{"compound": "ordered PtS0.75Se1.25", "space_group": "P3m1", "system": "+1.5% shear deformation between [0001] and [1-100]", "method": "rev-vdW-DF2", "mean distance to the nearest neighbour [Å]": 2.480, "shortest distance from Se to its first shell of neighbours [Å]": 2.508, "longest distance from Se to its first shell of neighbours [Å]": 2.526}
{"compound": "ordered VS1.5Se0.5", "system": "2D sheet", "method": "DFT (PBEsol)", "mean distance to the nearest neighbour [Å]": 2.342, "height between the outermost atoms [Å]": 3.094, "lattice constant a [Å]": 3.156, "lattice constant b [Å]": 5.469, "mean distance from the V site to its 6 nearest neighbours [Å]": 2.360}
{"compound": "PtNiSi2", "space_group": "Pmc21", "system": "-4.5% uniaxial strain along [001], other dimensions held", "method": "DFT (PBE)", "mean distance to the nearest neighbour [Å]": 2.314, "shortest distance from Ni to its first shell of neighbours [Å]": 2.294, "longest distance from Ni to its first shell of neighbours [Å]": 2.811}
{"compound": "ordered AlTe0.25Se0.25S0.5", "space_group": "P3m1", "system": "+1.5% (0001) biaxial strain, out-of-plane dimension fixed", "method": "PBE+D3(BJ)", "mean distance to the nearest neighbour [Å]": 2.454, "shortest distance from Al to its first shell of neighbours [Å]": 2.381, "longest distance from Al to its first shell of neighbours [Å]": 2.608}
{"compound": "Sn2O3 (tin sesquioxide)", "space_group": "Cmcm", "system": "keeping the Pb2O3 lattice", "method": "rev-vdW-DF2", "mean distance to the nearest neighbour [Å]": 2.185, "mean distance from the Sn site to its first shell of neighbours [Å]": 2.519}
{"compound": "GaS", "system": "sheet, +4.5% biaxial strain in its plane", "method": "DFT (PBE)", "mean distance to the nearest neighbour [Å]": 2.409, "height between the outermost atoms [Å]": 4.499, "shortest distance from S to its first shell of neighbours [Å]": 2.409, "longest distance from S to its first shell of neighbours [Å]": 2.409}
{"compound": "SnS (tin(II) sulfide)", "system": "2D sheet", "method": "DFT (PBE)", "mean distance to the nearest neighbour [Å]": 2.610, "height between the outermost atoms [Å]": 1.461, "lattice constant a [Å]": 3.746, "mean distance from the Sn site to its 3 nearest neighbours [Å]": 2.610}
{"compound": "HgZn2SeTe2", "space_group": "P3m1", "system": "-3.6% (0001) biaxial strain, out-of-plane dimension fixed", "method": "DFT (PBEsol)", "mean distance to the nearest neighbour [Å]": 2.521, "shortest distance from Te to its first shell of neighbours [Å]": 2.560, "longest distance from Te to its first shell of neighbours [Å]": 2.725}
{"compound": "NbSSe", "space_group": "R3m", "system": "+1.6% (0001) biaxial strain, out-of-plane dimension fixed", "method": "PBE+D3(BJ)", "mean distance to the nearest neighbour [Å]": 2.518, "shortest distance from S to its first shell of neighbours [Å]": 2.469, "longest distance from S to its first shell of neighbours [Å]": 2.469}
{"compound": "CsGeCl3 (caesium germanium chloride)", "space_group": "Pm-3m", "system": "keeping the CsGeBr3 lattice", "method": "r2SCAN meta-GGA", "mean distance to the nearest neighbour [Å]": 2.995, "mean distance from the Cl site to its 2 nearest neighbours [Å]": 2.766}
{"compound": "ordered LiTa0.5Nb0.5O3", "space_group": "Amm2", "system": "+1.5% (100) biaxial strain, out-of-plane dimension fixed", "method": "DFT (PBEsol)", "mean distance to the nearest neighbour [Å]": 1.906, "shortest distance from Nb to its first shell of neighbours [Å]": 1.781, "longest distance from Nb to its first shell of neighbours [Å]": 1.980}
{"compound": "HgSiSb2", "space_group": "R3m", "system": "keeping the PbSiSb2 lattice", "method": "PBE+D3(BJ)", "mean distance to the nearest neighbour [Å]": 2.785, "mean distance from the Hg site to its 3 nearest neighbours [Å]": 3.278}
{"compound": "Li-Hg-Pb compound Li2HgPb", "space_group": "P6_3/mmc", "system": "keeping the Li2MgPb lattice", "method": "DFT (PBEsol)", "mean distance to the nearest neighbour [Å]": 2.836, "mean distance from the Hg site to its 9 nearest neighbours [Å]": 3.040}
{"compound": "Cs2AgCrCl6", "space_group": "P-3m1", "system": "+2% uniaxial strain along [11-20], other dimensions held", "method": "DFT (PBE)", "mean distance to the nearest neighbour [Å]": 2.675, "shortest distance from Cl to its first shell of neighbours [Å]": 2.384, "longest distance from Cl to its first shell of neighbours [Å]": 2.387}
{"compound": "scandium bismuth oxide (Sc3BiO6)", "space_group": "R3", "system": "uniaxial strain ∥ [0001]: +1.5%, transverse dimensions constant", "method": "DFT (PBEsol)", "mean distance to the nearest neighbour [Å]": 2.098, "shortest distance from Sc to its first shell of neighbours [Å]": 2.043, "longest distance from Sc to its first shell of neighbours [Å]": 2.212}
{"compound": "TaW3S7Se", "space_group": "P3m1", "system": "+1.5% shear deformation between [1-100] and [0001]", "method": "PBE+D3(BJ)", "mean distance to the nearest neighbour [Å]": 2.432, "shortest distance from Ta to its first shell of neighbours [Å]": 2.445, "longest distance from Ta to its first shell of neighbours [Å]": 2.448}
{"compound": "Ti2V2Si3Pd", "space_group": "Pm", "system": "uniaxial strain ∥ [001]: +2%, transverse dimensions constant", "method": "r2SCAN meta-GGA", "mean distance to the nearest neighbour [Å]": 2.469, "shortest distance from Pd to its first shell of neighbours [Å]": 2.360, "longest distance from Pd to its first shell of neighbours [Å]": 3.055}
{"compound": "Ti-Zr-Zn compound TiZr2Zn", "space_group": "R-3m", "system": "keeping the TiZr2Al lattice", "method": "DFT (PBE)", "mean distance to the nearest neighbour [Å]": 2.942, "mean distance from the Zn site to its 8 nearest neighbours [Å]": 2.958}
{"compound": "ordered GeSe0.5Te0.5", "space_group": "Pmn2_1", "system": "+1.12% shear deformation between [001] and [010]", "method": "r2SCAN+rVV10", "mean distance to the nearest neighbour [Å]": 2.639, "shortest distance from Se to its first shell of neighbours [Å]": 2.540, "longest distance from Se to its first shell of neighbours [Å]": 2.606}
{"compound": "ordered Ba0.5Ca0.5SnO3", "space_group": "P4mm", "system": "keeping the BaCaTi2O6 lattice", "method": "DFT (PBE)", "mean distance to the nearest neighbour [Å]": 2.116, "mean distance from the Sn site to its 5 nearest neighbours [Å]": 1.987}
{"compound": "SbGaSe2Te", "space_group": "C2/m", "system": "+3% (100) biaxial strain, out-of-plane dimension fixed", "method": "r2SCAN+D3(BJ)", "mean distance to the nearest neighbour [Å]": 2.712, "shortest distance from Se to its first shell of neighbours [Å]": 2.565, "longest distance from Se to its first shell of neighbours [Å]": 2.861}
{"compound": "cadmium phosphide (CdP)", "space_group": "Pbca", "system": "keeping the CdAs lattice", "method": "DFT (PBE)", "mean distance to the nearest neighbour [Å]": 2.463, "mean distance from the P site to its 5 nearest neighbours [Å]": 2.704}
{"compound": "Hf4CN2", "space_group": "Cmme", "system": "+1.6% (001) biaxial strain, out-of-plane dimension fixed", "method": "DFT (PBEsol)", "mean distance to the nearest neighbour [Å]": 2.239, "shortest distance from C to its first shell of neighbours [Å]": 2.275, "longest distance from C to its first shell of neighbours [Å]": 2.310}
{"compound": "Hg2ZnS2Se", "space_group": "Imm2", "system": "keeping the Cd2ZnS2Se lattice", "method": "DFT (PBEsol)", "mean distance to the nearest neighbour [Å]": 2.403, "mean distance from the Hg site to its 4 nearest neighbours [Å]": 2.559}
{"compound": "wurtzite lithium chloride", "system": "+1.5% shear deformation between [0001] and [11-20]", "method": "DFT (PBEsol)", "mean distance to the nearest neighbour [Å]": 2.353, "shortest distance from Cl to its first shell of neighbours [Å]": 2.353, "longest distance from Cl to its first shell of neighbours [Å]": 2.361}
{"compound": "ordered Ga0.625Al0.375Se", "space_group": "P3m1", "system": "+1.12% shear deformation between [1-100] and [0001]", "method": "PBE+D3(BJ)", "mean distance to the nearest neighbour [Å]": 2.468, "shortest distance from Al to its first shell of neighbours [Å]": 2.457, "longest distance from Al to its first shell of neighbours [Å]": 2.496}
{"compound": "lead titanium tin oxide (Pb2TiSnO6)", "space_group": "P4mm", "system": "uniaxial strain ∥ [110]: +2%, transverse dimensions constant", "method": "rVV10", "mean distance to the nearest neighbour [Å]": 2.077, "shortest distance from Sn to its first shell of neighbours [Å]": 1.973, "longest distance from Sn to its first shell of neighbours [Å]": 2.094}
{"compound": "vanadium hafnium niobium oxide (VHf2NbO8)", "space_group": "I-4", "system": "keeping the AlHf2NbO8 lattice", "method": "r2SCAN meta-GGA", "mean distance to the nearest neighbour [Å]": 1.942, "mean distance from the V site to its 4 nearest neighbours [Å]": 1.934}
{"compound": "GeSn2N4", "space_group": "P21/m", "system": "+2% uniaxial strain along [001], other dimensions held", "method": "DFT (PBEsol)", "mean distance to the nearest neighbour [Å]": 1.932, "shortest distance from N to its first shell of neighbours [Å]": 1.841, "longest distance from N to its first shell of neighbours [Å]": 2.075}
{"compound": "Cu-Ni-Sn compound Cu5NiSn2", "space_group": "Pmm2", "system": "uniaxial strain ∥ [010]: +1.6%, transverse dimensions constant", "method": "DFT (PBE)", "mean distance to the nearest neighbour [Å]": 2.640, "shortest distance from Sn to its first shell of neighbours [Å]": 2.676, "longest distance from Sn to its first shell of neighbours [Å]": 2.831}
{"compound": "NaHTeO4", "space_group": "P2_1/c", "system": "keeping the NaHSeO4 lattice", "method": "r2SCAN meta-GGA", "mean distance to the nearest neighbour [Å]": 1.617, "mean distance from the Te site to its 4 nearest neighbours [Å]": 1.828}
{"compound": "Pd-Fe compound PdFe3", "space_group": "C2/m", "system": "keeping the MnFe3 lattice", "method": "DFT (PBE)", "mean distance to the nearest neighbour [Å]": 2.368, "mean distance from the Pd site to its 12 nearest neighbours [Å]": 2.546}